## InGaO3 in R32
vdW-DF-cx results
remark: doubtful: it includes the strain energy of another functional's geometry
formation energy: -1.8 eV per atom

## YScGaN3 in Imm2
LDA results
remark: doubtful: it includes the strain energy of another functional's geometry
formation energy: -1.5 eV per atom

## Au2In2SnSb in P-4m2
GGA-PBEsol results
formation energy: -0.2 eV per atom

## delta-TaN in Fm-3m
GGA-PBE results
formation energy: -0.8 eV per atom
lab value: TaN (hexagonal): formation enthalpy = -251 kJ/mol (298 K)

## AuAgSn8 in C222
optB88-vdW results
formation energy: 0.0 eV per atom

## ZrTi3Si8 in Pmm2
SCAN results
remark: doubtful: it includes the strain energy of another functional's geometry
formation energy: -0.5 eV per atom

## SrPbZr2O6 in Pmm2
GGA-PBEsol results
formation energy: -3.0 eV per atom

## PbSnI6 in R3
r2SCAN+D3(BJ) results
remark: doubtful: it includes the strain energy of another functional's geometry
formation energy: -0.8 eV per atom

## Ti3Nb2C2N3 in Imm2
r²SCAN results
formation energy: -1.4 eV per atom

## RbTlTe2 in P63/mmc
WC results
formation energy: -0.4 eV per atom

## ScAs2S4I in P4/mmm
GGA-PBEsol results
formation energy: -0.6 eV per atom

## ZnSnS2 in P4mm
GGA-PBE results
remark: doubtful: it includes the strain energy of another functional's geometry
formation energy: -0.3 eV per atom

## BaSr2MnO5 in I4/mcm
PBE+U results
formation energy: -2.7 eV per atom

## Pb2SbI in P3m1
GGA-PBEsol results
formation energy: -0.3 eV per atom

## CuSn3 in C2/m
GGA-PBEsol results
formation energy: 0.1 eV per atom

## Ba3GeS4 in Pm-3m
GGA-PBEsol results
formation energy: -1.5 eV per atom